{"formula": "F-43m CdS(110) on I-42d CdSiAs2(101)", "xc": "r2SCAN+rVV10", "work of separation [J/m²]": 0.712, "shortest distance across [Å]": 2.26, "interface dipole [eV]": 0.431}
{"formula": "ZrS3(001) [P21/m]/K2SO4(010) [Pnma]", "xc": "r2SCAN+rVV10", "work of separation [J/m²]": 0.269, "shortest distance across [Å]": 3.08, "interface dipole [eV]": 0.0307}
{"formula": "P63/mmc InGaO3(0001) on P63/mmc AgCoO2(0001)", "xc": "r2SCAN+rVV10", "work of separation [J/m²]": 0.938, "shortest distance across [Å]": 2.06, "interface dipole [eV]": 0.0552}
{"formula": "SiGe(110) [F-43m]/CaS(100) [Fm-3m], fit 2", "xc": "r2SCAN+rVV10", "work of separation [J/m²]": 0.448, "shortest distance across [Å]": 2.40, "interface dipole [eV]": 2.02}
{"formula": "BaSnF6(01-12) [R-3]/CdSe(110) [F-43m]", "xc": "r2SCAN+rVV10", "work of separation [J/m²]": 0.365, "shortest distance across [Å]": 2.18, "interface dipole [eV]": 0.380}
{"formula": "P42/mnm MgF2(110) on Pnma SrZnO2(001)", "xc": "r2SCAN+rVV10", "work of separation [J/m²]": 1.07, "shortest distance across [Å]": 2.01, "interface dipole [eV]": 1.43}
{"formula": "NbN(100) [Fm-3m]/Cu(100) [Fm-3m], fit 4", "xc": "r2SCAN+rVV10", "work of separation [J/m²]": 1.97, "shortest distance across [Å]": 2.15, "contact potential [eV]": -1.35}
{"formula": "AlTi4N3(0001) [P63/mmc]/Cu(100) [Fm-3m], fit 2", "xc": "r2SCAN+rVV10", "work of separation [J/m²]": 4.48, "shortest distance across [Å]": 2.52, "contact potential [eV]": 0.316}
{"formula": "CaTiO3(001) [Pnma]/Sr2B2O5(001) [P21/c], fit 2", "xc": "r2SCAN+rVV10", "work of separation [J/m²]": 1.35, "shortest distance across [Å]": 2.18, "interface dipole [eV]": 2.02}
{"formula": "TiSi(210) [Pnma]/Mo5Ge3(100) [I4/mcm]", "xc": "r2SCAN+rVV10", "work of separation [J/m²]": 2.25, "shortest distance across [Å]": 2.36, "contact potential [eV]": 0.341}
{"formula": "YSe(100) [Fm-3m]/NdSe(100) [Fm-3m]", "xc": "r2SCAN+rVV10", "work of separation [J/m²]": 1.49, "shortest distance across [Å]": 2.85, "contact potential [eV]": -0.0800}
{"formula": "La2SiO5(100) [P21/c]/GeSe(100) [Pnma]", "xc": "r2SCAN+rVV10", "work of separation [J/m²]": 0.675, "shortest distance across [Å]": 1.91, "interface dipole [eV]": -1.69}